First-principles data

According to RPBE on r²SCAN geometries, silicon-site zinc (ZnSi) in molybdenum disilicide (space group I4/mmm, No. 139) (remark: not checked against measurements; may not be converged with the cell's size) has a solution energy of Zn relative to bulk Zn and bulk Si of 0.94 eV.
According to binary-encounter-Bethe (BEB) theory on Hartree-Fock orbitals with an ωB97M-V threshold, gaseous Zn(NEtMe)2 (name: bis(ethylmethylamido)zinc) (remark: not checked against measurements) has a Maxwell-averaged electron ionisation rate coefficient ⟨σv⟩ at Te = 2 eV of 1.2e-15 m³/s, a Maxwell-averaged electron ionisation rate coefficient ⟨σv⟩ at Te = 3 eV of 6.6e-15 m³/s, a Maxwell-averaged electron ionisation rate coefficient ⟨σv⟩ at Te = 5 eV of 3.5e-14 m³/s and a Maxwell-averaged electron ionisation rate coefficient ⟨σv⟩ at Te = 10 eV of 1.7e-13 m³/s.
At the r²SCAN-D4/SMD//B3LYP-D4 level, the aqueous cleavage of the Si-N bond of Si(NH2)3-NH2 (a cluster model of silicon nitride) by HF with HCl (3 further explicit waters, etchant at 1 mol/L, its parts already together, associative path) (remark: this method missed its lab check) shows a G(reactant complex) − G(separated reactants) at 25 °C of -46.6 kJ mol⁻¹, a ΔG of TS1 for Si-F bond formation at 25 °C with respect to the separate reactants of -26.6 kJ mol⁻¹, a G(first intermediate, adduct) − G(separated reactants) at 25 °C of -124.1 kJ mol⁻¹, a relative free energy at 25 °C of the adduct formed as the second intermediate, with the sum of the isolated reactants set to zero of -123.4 kJ mol⁻¹, a Gibbs energy of the Si–N cleavage transition state (TS2) at 25 °C measured from the reactants at infinite separation of -80.2 kJ mol⁻¹ and a product-complex free energy at 25 °C, referenced to the free reactants of -160.0 kJ mol⁻¹.
At the PBE0-D3(BJ) on r²SCAN+rVV10 geometries level, one HCl molecule in carbon-doped oxide (SiCOH) with two CH3 for every three Si (amorphous Si27C18O45H54 model) (lowest-energy solute site in one amorphous cell, centred 2.92 Å from the nearest atom of the solute-free host, minimum solute–host separation r(H–O) = 1.91 Å) (remark: not checked against measurements; the glass is a bond-switching model) shows an incorporation energy E_inc (free-gas reference, negative means bound) of -0.41 eV.